Q: What does SevenNet-0 (machine-learned potential) give for trigonal CHf₆N (P3̄1c, trigonal)?
A: The elastic tensor component C44 is 42.28 GPa and the polycrystalline Poisson's ratio ν (Hill average) is 0.377.